Calculations on ordered Ba<sub>0.5</sub>Sr<sub>0.5</sub>HfO<sub>3</sub> [P4/mmm] with HSE03 yield a theoretical bandgap energy of 4.90 eV.

With GGA-PBEsol, we obtain for Ge2SiN4 [I-42d] an a-axis length of 6.731 Å and a unit cell dimension c of 6.613 Å.

With HSE06 hybrid DFT, we obtain for Te<sub>Zn</sub><sup>×</sup> in ordered Zn<sub>0.4</sub>Cd<sub>0.6</sub>S<sub>0.8</sub>Te<sub>0.2</sub> [I-4m2] (30-atom cell) a theoretical largest eigenvalue gap in the neighborhood of the Fermi level of 1.681 eV and a theoretical HOMO-LUMO energy gap ΔE<sub>HL</sub> of 1.681 eV.

Calculations on spinel Fe<sub>2</sub>GaO<sub>4</sub> with PET-OMat-S (machine-learned potential) yield a cell volume per atom of 10.7 Å³/atom.

With rev-vdW-DF2, we obtain for a (110) slab of zinc-blende GaSb (17.6 Å film) a valence band maximum below the vacuum level of 4.56 eV. As measured, the (110) surface of GaSb (F-43m) has an ionisation energy of 4.79 eV (single crystal, (110) face, 1x1 surface).

Calculations on CuGaS<sub>2</sub> [R-3m] with GGA-PBEsol yield a near-Fermi-level density of states (DOS, window half-width ≈ 0.4 eV) of 0.381 states/eV per atom.

Calculations on a (11-20) slab of Al<sub>3</sub>Cu<sub>4</sub> [R-3m] (5.4 Å film) with GGA-PBEsol yield a work function of 4.30 eV.

Calculations on a two-dimensional crystal of 3R-MoS<sub>2</sub> [R3m] (2 layers) with MACE-MPA-0+D3(BJ) (machine-learned potential) yield a cleavage energy of 0.62 J m⁻².